With PBEsol ΔSCF on HSE06+D3(BJ) geometries, we obtain for an O atom (bonded to 3 Hf at 2.15 to 2.31 Å; 0.0 Å from the defect's centre; 2.0 Å into the amorphous HfO2 from the interface) at an O dangling bond (backed by three Hf) (charge -1; 2.0 Å into the amorphous HfO2 from the interface) in a stack of amorphous HfO2 on monolayer MoS2 (remark: atoms' shifts narrowly missed their lab check; one small model of the interface) a core-level O 1s binding-energy shift (relative to the same atom without the defect) of -2.28 eV, an initial-state part of the O 1s shift (relative to the same atom without the defect) of -1.52 eV and a final-state (screening) part of the O 1s shift (relative to the same atom without the defect) of -0.76 eV.
Calculations on the reaction Si-O + H2S → Si-SH + H-O of one molecule with one Si-O bond in hydrogen-free a-SiOC containing 9 at.% carbon (Si42C10O64 cell) (for one 1.68 Å Si–O bond selected for low transition-state energy, attacked Si coordinated by 3 O and 1 C, leaving O by 2 Si, Si–O–Si angle 125°) with transition-state theory on r²SCAN+rVV10 (remark: not checked against measurements; the glass is a bond-switching model; no tunnelling or back reaction) yield a log10 of the prefactor in s⁻¹ (including the zero-point term, 25 °C) of 12.1, a log10 of the rate constant in s⁻¹ (once the molecule is beside the bond, 400 °C) of 4.4, a log10 of the rate per bond in s⁻¹ (in equilibrium with the gas at 1 bar, 400 °C) of 1.6, a log10 of the prefactor in s⁻¹ (including the zero-point term, 400 °C) of 11.5, a log10 of the rate constant in s⁻¹ (once the molecule is beside the bond, 900 °C) of 7.2 and a log10 of the rate per bond in s⁻¹ (in equilibrium with the gas at 1 bar, 900 °C) of 3.3.
Calculations on the gas-phase dissociative ionization e⁻ + TiCl3(Me-amd) → TiCl2(Me-amd)⁺ + Cl + 2 e⁻ (Me-amd: N,N'-dimethylacetamidinato) with PBE0-D3(BJ)//ωB97X-D3(BJ) (remark: not checked against measurements) yield a thermochemical threshold energy at 0 K of 10.11 eV.
With RPBE on rescaled rev-vdW-DF2 geometries, we obtain for a single Hf impurity on a subsurface Ni site 1.7 Å deep in ferromagnetic Ni(100) (remark: the same calculation in rev-vdW-DF2 missed its lab check on pure metals) a substitution energy (Hf taken from solid Hf, Ni returned to ferromagnetic solid Ni) of -1.31 eV and a segregation energy (from the like site 5.2 Å deep, negative if this site is favored) of -0.16 eV.
Calculations on a C atom (in C5H14NOSn; bonded to 3 H and C; one of 2 alike) of the adsorbed product of the step O-Sn(iPr)(NMe2)2* + H2O → O-Sn(iPr)(NMe2)(OH)* + HNMe2 (earlier: Sn(iPr)(NMe2)3 binds at O-H and loses NMe2 as HNMe2) on hydroxylated wurtzite ZnO(0001) surface with 5.6 OH per nm² in bridge sites (0.92 nm⁻² coverage) with r²SCAN ΔSCF on r²SCAN+rVV10 geometries (remark: not checked against measurements; the slab has an unscreened polarization field; the product may have lower forms) yield a core-level C 1s binding-energy shift (relative to C bonded to 3 H and C in gaseous Sn(iPr)(NMe2)3) of -2.20 eV, an initial-state part of the C 1s shift (relative to C bonded to 3 H and C in gaseous Sn(iPr)(NMe2)3) of -1.41 eV and a final-state (screening) part of the C 1s shift (relative to C bonded to 3 H and C in gaseous Sn(iPr)(NMe2)3) of -0.79 eV.
Calculations on a pair made of titanium on the hafnium site and yttrium on the hafnium site in ordered Hf0.5Zr0.5O2 in Pc (polar orthorhombic phase, Hf and Zr in alternate (001) planes, charge 0, spin 1/2, about C1 symmetry, nucleus: O with 1 Ti at 1.87 Å, 1 Zr at 2.25 Å and 1 Y at 2.55 Å, 2.26 Å from the atom with the most spin) with DFT-HSE06 (remark: a lower, rearranged state exists) yield an isotropic ¹⁷O hyperfine coupling a of -46.2 MHz, an axial ¹⁷O hyperfine coupling b (A∥ = a + 2b) of -58.3 MHz, a quadrupole coupling eQVzz/h of ¹⁷O of -5.43 MHz, a field-gradient asymmetry η of 0.62, a net spin on the atom (in its Voronoi cell) of 0.367 electrons and a net s spin on the atom (in its PAW sphere) of 0.008 electrons.
With PBE0-D3(BJ)//ωB97X-D3(BJ), we obtain for the gas-phase oxidative addition Pt(CH2CHCH2)2 + GeH4 → PtH(CH2CHCH2)2(GeH3) (remark: the same calculation in ωB97M-V missed its lab check on transition metals' reaction enthalpies) a reaction enthalpy at 298 K of -16.9 kJ/mol.
With harmonic transition-state theory on RPBE//rev-vdW-DF2, we obtain for the step NH3* + O* → NH2* + OH* on θ-CuAl2(101) terminated by Al/Cu (remark: the surface itself rearranges) a log10 of the forward rate constant in s⁻¹ (200 °C, per site at unit coverages) of 5.0, a log10 of the forward rate constant in s⁻¹ (300 °C, per site at unit coverages) of 6.2, a log10 of the forward rate constant in s⁻¹ (400 °C, per site at unit coverages) of 7.1 and a log10 of the backward rate constant in s⁻¹ (300 °C, per site at unit coverages) of 7.0.